According to r²SCAN, a Ga atom (neighbours O at 1.87, 1.88, 1.88, 1.99 and 2.07 Å; nearest metal Ga at 2.86 Å; 2.16 Å from the defect) at an O vacancy (charge +1; the missing O was bonded to 4 Ga; nearest metals Ga at 1.8 Å, Ga at 2.2 Å, Ga at 2.2 Å, Ga at 2.3 Å and Ga at 3.4 Å) in non-crystalline Ga2O3 (remark: not checked against measurements; a learned potential made the glass; this method's Ga and In couplings were 30 to 70% too small in two measured radicals; the isotropic part lacks core polarization; this form is never the stable one in HSE06) has an isotropic hyperfine parameter for ⁶⁹Ga of 45.3 MHz, a principal ⁶⁹Ga hyperfine coupling constant of smallest magnitude of 41.2 MHz, a ⁶⁹Ga hyperfine tensor eigenvalue of second-largest magnitude of 42.4 MHz and a ⁶⁹Ga hyperfine principal value (largest in magnitude) of 52.2 MHz.

At the r²SCAN level, a Ga atom (neighbours O at 1.84, 1.86, 1.87 and 1.95 Å; nearest metal Ga at 2.96 Å; 3.73 Å from the defect) at an O vacancy (charge +1; the missing O was bonded to 3 Ga; nearest metals Ga at 1.7 Å, Ga at 1.8 Å, Ga at 2.3 Å, Ga at 3.4 Å and Ga at 3.4 Å) in amorphous Ga-Zn oxide (Ga:Zn = 5:1) (remark: not checked against measurements; a learned potential made the glass; this method's Ga and In couplings were 30 to 70% too small in two measured radicals; the isotropic part lacks core polarization; this form is never the stable one in HSE06) shows an isotropic hyperfine parameter for ⁶⁹Ga of 43.4 MHz, a principal ⁶⁹Ga hyperfine coupling constant of smallest magnitude of 41.1 MHz, a ⁶⁹Ga hyperfine tensor eigenvalue of second-largest magnitude of 41.6 MHz and a ⁶⁹Ga hyperfine principal value (largest in magnitude) of 47.6 MHz.

At the r²SCAN level, a Ga atom (neighbours O at 1.82, 1.82 and 1.88 Å; nearest metal In at 3.14 Å; 1.74 Å from the defect) with the most spin in its sphere at an O vacancy (charge +1; the missing O was bonded to 2 In and 1 Ga; nearest metals Ga at 1.7 Å, In at 2.3 Å, In at 2.3 Å, Ga at 3.3 Å and Zn at 3.3 Å) in low-density amorphous InGaZnO4 (4.75 g/cm³) (remark: not checked against measurements; a learned potential made the glass; this method's Ga and In couplings were 30 to 70% too small in two measured radicals; the isotropic part lacks core polarization; this form is never the stable one in HSE06) shows an isotropic hyperfine parameter for ⁶⁹Ga of 1967 MHz, a principal ⁶⁹Ga hyperfine coupling constant of smallest magnitude of 1912 MHz, a ⁶⁹Ga hyperfine tensor eigenvalue of second-largest magnitude of 1914 MHz and a ⁶⁹Ga hyperfine principal value (largest in magnitude) of 2076 MHz.